Compound & Space group & Functional & DD-r2SCANH minimum direct gap minus fundamental gap [eV] \\
\hline
RaTiO$_3$ & #63 & DD-r²SCANH with spin-orbit coupling & 0.38 \\